Relaxed structures from a DFT study of Mn on Ga's site at the Ga core of the Lomer edge dislocation in GaAs (F-43m)

They can include metastable forms and reference structures, such as a clean host or a free molecule. Learned potentials proposed many of the starting structures, and made any amorphous part.

The defect in the dipole's cell (As280Ga279Mn, charge -2, net moment 4 μB), relaxed in r2SCAN:
560
Lattice="19.9079 -20.1493 -2.0116 19.9108 20.1493 1.9971 0 0 16.0337" pbc="T T T"
Ga 19.95 -17.999 -0.008
As 22.041 -16.572 -0.009
As 18.078 -16.502 -0.007
Ga 24.431 -12.291 -0.01
Ga 20.445 -12.243 -0.008
Ga 16.547 -12.139 -0.007
Ga 12.631 -11.978 -0.005
As 26.515 -10.899 -0.011
As 22.457 -10.807 -0.009
As 10.616 -10.672 -0.004
As 14.639 -10.677 -0.006
As 18.533 -10.75 -0.007
Ga 8.63 -6.668 -0.003
Ga 12.597 -6.67 -0.004
Ga 16.493 -6.554 -0.005
Ga 20.367 -6.469 -0.008
Ga 24.384 -6.469 -0.01
Ga 28.478 -6.391 -0.011
Ga 32.575 -6.388 -0.012
As 10.615 -5.359 -0.002
As 6.724 -5.219 -0.001
As 14.499 -5.214 -0.003
As 18.353 -5.03 -0.006
As 22.321 -5.025 -0.009
As 26.363 -4.979 -0.009
As 34.687 -4.976 -0.013
As 30.525 -4.87 -0.012
Ga 9.354 -1.214 -0.017
Ga 11.797 -1.212 -0.001
Ga 5.56 -0.822 -0.021
Ga 15.662 -0.807 -0.007
Ga 1.546 -0.734 0
Ga 19.688 -0.736 -0.008
Ga 23.73 -0.696 -0.008
Ga 37.322 -0.694 -0.015
Ga 27.804 -0.626 -0.011
Ga 33.246 -0.624 -0.012
As 19.553 -19.403 1.995
Ga 18.299 -15.088 1.996
Ga 22.26 -15.143 1.99
As 20.334 -13.665 1.996
As 24.345 -13.736 1.998
As 16.478 -13.517 1.997
Ga 18.53 -9.354 1.997
Ga 22.458 -9.362 1.995
Ga 26.504 -9.408 1.991
Ga 10.615 -9.328 2
Ga 14.627 -9.33 1.998
As 8.606 -8.013 2.001
As 12.625 -8.015 1.999
As 16.577 -7.927 1.998
As 20.472 -7.894 1.996
As 24.47 -7.931 1.994
As 28.51 -7.888 1.993
Ga 10.607 -4.019 2
Ga 6.839 -3.847 2
Ga 14.372 -3.844 1.999
Ga 18.152 -3.614 1.997
Ga 22.13 -3.592 1.995
Ga 26.226 -3.52 1.995
Ga 34.825 -3.517 1.991
Ga 30.526 -3.37 1.993
As 8.788 -2.503 2
As 12.424 -2.494 2
As 5.113 -2.202 2.002
As 16.103 -2.202 1.998
As 20.047 -2.143 1.996
As 24.059 -2.117 1.996
As 36.989 -2.115 1.989
As 28.22 -2.019 1.994
As 32.828 -2.018 1.992
Mn 8.362 1.961 2.001
Ga 13.074 1.962 1.998
Ga 4.075 2.117 2.003
Ga 17.196 2.106 1.997
Ga 21.199 2.149 1.997
Ga 25.121 2.211 1.995
Ga 35.935 2.212 1.99
Ga 28.794 2.673 1.994
Ga 32.262 2.677 1.991
As 10.756 3.141 2
As 6.254 3.421 2.002
As 15.034 3.477 1.998
As 19.113 3.587 1.998
As 23.067 3.648 1.996
As 26.772 3.93 1.995
As 34.283 3.932 1.991
As 30.526 4.273 1.993
Ga 8.607 7.695 2.001
Ga 12.646 7.723 2
Ga 16.715 7.866 1.999
Ga 20.7 7.907 1.996
Ga 24.598 8.009 1.995
Ga 28.512 8.171 1.994
As 10.619 9.235 2
As 14.641 9.268 2
As 18.689 9.343 1.998
As 22.611 9.398 1.996
As 26.505 9.472 1.995
Ga 24.643 13.591 1.995
Ga 16.761 13.687 1.999
Ga 20.772 13.679 1.998
As 18.821 15.127 1.998
As 22.783 15.114 1.997
Ga 19.951 -18.001 3.998
As 22.043 -16.565 3.997
As 18.08 -16.501 4.001
Ga 24.43 -12.287 3.997
Ga 20.445 -12.243 4
Ga 16.547 -12.139 4.001
Ga 12.631 -11.978 4.003
As 26.515 -10.898 3.995
As 22.456 -10.805 4.001
As 10.616 -10.672 4.004
As 14.639 -10.677 4.002
As 18.533 -10.749 4.001
Ga 8.63 -6.668 4.004
Ga 12.597 -6.669 4.001
Ga 16.493 -6.554 4.001
Ga 20.367 -6.469 4
Ga 24.384 -6.469 3.998
Ga 28.477 -6.391 3.997
Ga 32.574 -6.388 3.997
As 10.615 -5.359 4.001
As 6.724 -5.219 4.002
As 14.499 -5.214 4
As 18.353 -5.03 4
As 22.321 -5.026 3.999
As 26.362 -4.978 3.999
As 34.687 -4.976 3.995
As 30.525 -4.87 3.997
Ga 9.355 -1.214 4.016
Ga 11.798 -1.211 3.999
Ga 5.561 -0.821 4.025
Ga 15.662 -0.807 4.002
Ga 1.547 -0.733 4.006
Ga 19.688 -0.737 4.001
Ga 23.73 -0.696 4.001
Ga 37.322 -0.693 3.994
Ga 27.804 -0.626 3.998
Ga 33.246 -0.624 3.996
As 7.689 0.527 3.979
As 13.474 0.542 3.993
As 3.676 0.693 4.001
As 17.552 0.697 4
As 21.587 0.746 4.001
As 25.616 0.828 4
As 35.435 0.83 3.995
As 29.283 1.335 3.999
As 31.773 1.339 3.995
Ga 10.674 4.635 3.995
Ga 6.386 4.885 3.969
Ga 14.846 4.915 4.004
Ga 18.891 5.01 4.002
Ga 22.847 5.062 4
Ga 26.682 5.303 3.999
Ga 34.374 5.305 3.995
Ga 30.527 5.573 3.997
As 8.591 6.185 3.997
As 12.679 6.234 4.013
As 16.807 6.416 4.005
As 20.814 6.486 4.001
As 24.668 6.632 4
As 28.518 6.836 3.998
As 32.536 6.836 3.996
Ga 10.62 10.738 4.004
Ga 14.645 10.754 4.005
Ga 18.685 10.789 4.002
Ga 22.611 10.794 4
Ga 26.515 10.82 3.999
As 16.677 12.226 4.003
As 24.563 12.219 3.999
As 12.634 12.264 4.004
As 20.669 12.253 4.001
Ga 22.987 16.535 4
Ga 19.013 16.561 4.002
As 21.093 18.006 4.001
As 19.554 -19.402 6.004
Ga 18.3 -15.088 6.005
Ga 22.259 -15.143 6.001
As 20.335 -13.665 6.005
As 24.347 -13.74 6.002
As 16.478 -13.517 6.005
Ga 18.53 -9.354 6.005
Ga 22.457 -9.361 6.004
Ga 26.505 -9.408 5.999
Ga 10.616 -9.328 6.007
Ga 14.627 -9.33 6.006
As 8.606 -8.014 6.008
As 12.625 -8.014 6.006
As 16.576 -7.926 6.005
As 20.471 -7.894 6.005
As 24.47 -7.931 6.003
As 28.509 -7.887 6.002
Ga 10.619 -4.032 6.009
Ga 6.839 -3.862 6.011
Ga 14.377 -3.849 6.004
Ga 18.156 -3.616 6.005
Ga 22.131 -3.593 6.004
Ga 26.226 -3.52 6.003
Ga 34.824 -3.517 5.999
Ga 30.525 -3.37 6.001
As 8.793 -2.527 6.011
As 12.431 -2.499 5.999
As 5.106 -2.224 6.015
As 16.106 -2.205 6.003
As 20.048 -2.144 6.005
As 24.06 -2.117 6.005
As 36.989 -2.115 5.998
As 28.22 -2.019 6.002
As 32.828 -2.018 6
Ga 8.13 1.85 5.989
Ga 13.033 1.917 6
Ga 4.053 2.095 6.004
Ga 17.175 2.102 6.004
Ga 21.191 2.149 6.005
Ga 25.117 2.211 6.004
Ga 35.936 2.212 5.998
Ga 28.792 2.673 6.003
Ga 32.262 2.677 5.999
As 10.613 3.094 5.995
As 6.232 3.465 6.001
As 14.991 3.466 6.006
As 19.097 3.585 6.007
As 23.061 3.648 6.004
As 26.77 3.93 6.003
As 34.284 3.932 5.999
As 30.525 4.273 6.001
Ga 8.605 7.695 5.996
Ga 12.646 7.726 6.013
Ga 16.715 7.867 6.009
Ga 20.7 7.908 6.005
Ga 24.597 8.01 6.004
Ga 28.512 8.171 6.002
As 10.618 9.234 6.008
As 14.64 9.269 6.013
As 18.688 9.344 6.007
As 22.611 9.398 6.004
As 26.505 9.472 6.003
Ga 24.643 13.591 6.003
Ga 16.761 13.687 6.008
Ga 20.772 13.679 6.005
As 18.821 15.127 6.006
As 22.783 15.115 6.003
Ga 19.952 -18.001 8.009
As 22.045 -16.565 8.007
As 18.081 -16.501 8.009
Ga 24.432 -12.29 8.007
Ga 20.445 -12.242 8.009
Ga 16.547 -12.14 8.009
Ga 12.631 -11.978 8.011
As 26.512 -10.896 8.006
As 22.458 -10.808 8.008
As 10.616 -10.672 8.011
As 14.639 -10.677 8.009
As 18.533 -10.749 8.009
Ga 8.633 -6.672 8.013
Ga 12.601 -6.674 8.012
Ga 16.495 -6.556 8.009
Ga 20.368 -6.469 8.008
Ga 24.386 -6.47 8.007
Ga 28.477 -6.39 8.006
Ga 32.573 -6.388 8.005
As 10.619 -5.365 8.013
As 6.724 -5.227 8.013
As 14.501 -5.216 8.008
As 18.354 -5.03 8.009
As 22.322 -5.026 8.008
As 26.363 -4.978 8.008
As 34.686 -4.976 8.003
As 30.524 -4.869 8.005
Ga 9.388 -1.245 8.011
Ga 11.824 -1.234 8.01
Ga 5.545 -0.831 8.016
Ga 15.669 -0.815 8.009
Ga 1.541 -0.74 8.015
Ga 19.688 -0.738 8.009
Ga 23.729 -0.696 8.009
Ga 37.322 -0.694 8.002
Ga 27.803 -0.625 8.006
Ga 33.246 -0.624 8.005
As 7.738 0.519 8.025
As 13.475 0.534 8.006
As 3.674 0.694 8.014
As 17.55 0.698 8.009
As 21.585 0.747 8.01
As 25.615 0.829 8.008
As 35.436 0.83 8.003
As 29.283 1.335 8.007
As 31.773 1.34 8.004
Ga 10.617 4.615 8
Ga 6.401 4.898 8.007
Ga 14.828 4.909 8.009
Ga 18.882 5.009 8.01
Ga 22.843 5.062 8.008
Ga 26.68 5.303 8.007
Ga 34.374 5.305 8.003
Ga 30.527 5.573 8.005
As 8.583 6.2 8.009
As 12.65 6.21 8.01
As 16.795 6.41 8.012
As 20.808 6.484 8.009
As 24.665 6.631 8.008
As 28.517 6.835 8.006
As 32.536 6.836 8.004
Ga 10.617 10.738 8.012
Ga 14.645 10.754 8.015
Ga 18.684 10.789 8.011
Ga 22.61 10.793 8.008
Ga 26.515 10.819 8.007
As 16.676 12.226 8.013
As 24.563 12.218 8.006
As 12.632 12.264 8.013
As 20.669 12.253 8.009
Ga 22.976 16.521 8.013
Ga 19.011 16.56 8.01
As 21.091 18.004 8.007
As 19.554 -19.402 10.013
Ga 18.3 -15.087 10.014
Ga 22.259 -15.143 10.014
As 20.334 -13.664 10.013
As 24.347 -13.74 10.012
As 16.478 -13.516 10.014
Ga 18.531 -9.354 10.014
Ga 22.458 -9.362 10.012
Ga 26.505 -9.408 10.012
Ga 10.617 -9.33 10.016
Ga 14.63 -9.333 10.015
As 8.608 -8.016 10.017
As 12.628 -8.018 10.015
As 16.577 -7.926 10.015
As 20.471 -7.894 10.012
As 24.47 -7.932 10.012
As 28.509 -7.887 10.01
Ga 10.617 -4.031 10.016
Ga 6.841 -3.866 10.017
Ga 14.383 -3.857 10.015
Ga 18.157 -3.617 10.014
Ga 22.131 -3.593 10.012
Ga 26.226 -3.52 10.012
Ga 34.824 -3.517 10.008
Ga 30.525 -3.371 10.01
As 8.79 -2.52 10.017
As 12.436 -2.507 10.017
As 5.113 -2.221 10.019
As 16.107 -2.207 10.014
As 20.048 -2.144 10.013
As 24.06 -2.117 10.013
As 36.989 -2.116 10.006
As 28.22 -2.019 10.011
As 32.828 -2.018 10.009
Ga 8.176 1.9 10.018
Ga 13.043 1.907 10.015
Ga 4.054 2.094 10.02
Ga 17.174 2.101 10.013
Ga 21.189 2.149 10.014
Ga 25.116 2.212 10.012
Ga 35.936 2.212 10.007
Ga 28.792 2.673 10.011
Ga 32.262 2.677 10.008
As 10.615 3.101 10.017
As 6.239 3.464 10.018
As 14.988 3.467 10.015
As 19.095 3.585 10.015
As 23.06 3.648 10.013
As 26.77 3.93 10.011
As 34.284 3.933 10.008
As 30.526 4.273 10.01
Ga 8.602 7.702 10.017
Ga 12.634 7.71 10.016
Ga 16.709 7.864 10.015
Ga 20.696 7.906 10.013
Ga 24.596 8.009 10.012
Ga 28.512 8.17 10.01
As 10.616 9.233 10.017
As 14.631 9.26 10.016
As 18.684 9.341 10.013
As 22.609 9.397 10.012
As 26.504 9.471 10.01
Ga 24.642 13.585 10.012
Ga 16.76 13.688 10.015
Ga 20.768 13.675 10.015
As 18.821 15.127 10.014
As 22.78 15.107 10.015
Ga 19.951 -18.001 12.019
As 22.042 -16.565 12.017
As 18.08 -16.501 12.018
Ga 24.43 -12.287 12.017
Ga 20.445 -12.242 12.018
Ga 16.547 -12.139 12.019
Ga 12.631 -11.978 12.02
As 26.515 -10.898 12.016
As 22.456 -10.805 12.015
As 10.616 -10.672 12.021
As 14.639 -10.677 12.02
As 18.533 -10.749 12.018
Ga 8.633 -6.673 12.022
Ga 12.601 -6.675 12.019
Ga 16.495 -6.556 12.02
Ga 20.369 -6.47 12.017
Ga 24.385 -6.47 12.016
Ga 28.477 -6.391 12.015
Ga 32.574 -6.389 12.013
As 10.619 -5.365 12.02
As 6.724 -5.228 12.021
As 14.501 -5.216 12.022
As 18.354 -5.031 12.018
As 22.322 -5.026 12.016
As 26.363 -4.979 12.016
As 34.686 -4.976 12.011
As 30.525 -4.87 12.014
Ga 9.388 -1.245 12.022
Ga 11.824 -1.234 12.023
Ga 5.545 -0.831 12.022
Ga 15.669 -0.815 12.02
Ga 1.541 -0.741 12.026
Ga 19.688 -0.738 12.017
Ga 23.729 -0.696 12.017
Ga 37.322 -0.694 12.011
Ga 27.803 -0.625 12.015
Ga 33.246 -0.624 12.013
As 7.737 0.519 12.011
As 13.475 0.534 12.024
As 3.674 0.694 12.027
As 17.55 0.698 12.018
As 21.585 0.747 12.018
As 25.615 0.829 12.016
As 35.436 0.83 12.011
As 29.283 1.335 12.015
As 31.773 1.34 12.012
Ga 10.618 4.615 12.033
Ga 6.401 4.899 12.03
Ga 14.829 4.909 12.021
Ga 18.883 5.009 12.019
Ga 22.843 5.062 12.017
Ga 26.68 5.303 12.016
Ga 34.374 5.306 12.012
Ga 30.527 5.573 12.014
As 8.583 6.2 12.025
As 12.651 6.21 12.022
As 16.795 6.411 12.019
As 20.808 6.484 12.017
As 24.665 6.631 12.016
As 28.517 6.836 12.015
As 32.536 6.837 12.013
Ga 10.617 10.738 12.022
Ga 14.644 10.754 12.017
Ga 18.682 10.786 12.017
Ga 22.609 10.79 12.016
Ga 26.516 10.817 12.015
As 16.675 12.225 12.017
As 20.667 12.249 12.017
As 24.562 12.214 12.015
As 12.632 12.263 12.02
Ga 22.976 16.522 12.017
Ga 19.01 16.558 12.019
As 21.091 18.004 12.018
As 19.552 -19.403 14.022
Ga 18.3 -15.088 14.023
Ga 22.26 -15.142 14.025
As 20.334 -13.665 14.022
As 24.346 -13.737 14.016
As 16.478 -13.517 14.023
Ga 18.53 -9.354 14.023
Ga 22.458 -9.362 14.021
Ga 26.504 -9.408 14.02
Ga 10.616 -9.328 14.026
Ga 14.627 -9.33 14.024
As 8.607 -8.014 14.027
As 12.625 -8.014 14.025
As 16.577 -7.927 14.025
As 20.471 -7.894 14.022
As 24.47 -7.931 14.02
As 28.51 -7.888 14.019
Ga 10.619 -4.032 14.024
Ga 6.839 -3.862 14.023
Ga 14.378 -3.85 14.027
Ga 18.156 -3.616 14.022
Ga 22.131 -3.593 14.02
Ga 26.226 -3.52 14.02
Ga 34.824 -3.517 14.016
Ga 30.526 -3.371 14.018
As 8.793 -2.527 14.022
As 12.431 -2.499 14.034
As 5.105 -2.224 14.023
As 16.107 -2.205 14.025
As 20.048 -2.144 14.022
As 24.06 -2.117 14.021
As 36.989 -2.116 14.015
As 28.22 -2.019 14.019
As 32.828 -2.018 14.017
Ga 8.13 1.849 14.047
Ga 13.034 1.917 14.03
Ga 4.052 2.095 14.036
Ga 17.175 2.102 14.023
Ga 21.191 2.149 14.022
Ga 25.117 2.211 14.02
Ga 35.936 2.212 14.016
Ga 28.792 2.673 14.02
Ga 32.262 2.677 14.016
As 10.613 3.093 14.037
As 6.232 3.464 14.035
As 14.991 3.466 14.024
As 19.097 3.585 14.023
As 23.061 3.648 14.021
As 26.77 3.93 14.02
As 34.284 3.933 14.016
As 30.526 4.273 14.018
Ga 8.605 7.695 14.038
Ga 12.646 7.725 14.02
Ga 16.714 7.866 14.022
Ga 20.699 7.907 14.021
Ga 24.597 8.009 14.021
Ga 28.513 8.17 14.019
As 10.618 9.234 14.026
As 14.64 9.269 14.02
As 18.688 9.343 14.022
As 22.611 9.398 14.021
As 26.505 9.472 14.02
Ga 24.641 13.585 14.019
Ga 16.759 13.686 14.023
Ga 20.768 13.674 14.021
As 18.82 15.125 14.023
As 22.779 15.106 14.019
As 13.474 0.541 16.037
As 3.675 0.693 16.039
As 17.553 0.697 16.026
As 21.587 0.747 16.026
As 25.616 0.828 16.024
As 35.435 0.83 16.02
As 29.283 1.335 16.024
As 31.773 1.339 16.02
Ga 10.674 4.634 16.038
Ga 14.846 4.915 16.026
Ga 18.891 5.01 16.027
Ga 22.847 5.062 16.025
Ga 26.682 5.303 16.024
Ga 34.374 5.305 16.02
Ga 30.527 5.573 16.022
As 8.591 6.185 16.037
As 12.679 6.234 16.02
As 16.807 6.416 16.026
As 20.813 6.486 16.025
As 24.668 6.632 16.025
As 28.518 6.836 16.023
As 32.536 6.837 16.021
Ga 10.619 10.738 16.03
Ga 14.645 10.754 16.028
Ga 18.684 10.788 16.027
Ga 22.611 10.793 16.025
Ga 26.515 10.819 16.024
As 16.677 12.225 16.027
As 24.563 12.218 16.025
As 12.634 12.264 16.029
As 20.669 12.252 16.027
Ga 22.975 16.521 16.021
Ga 19.011 16.559 16.027
As 21.091 18.004 16.028
As 7.687 0.527 16.057
Ga 6.387 4.884 16.067
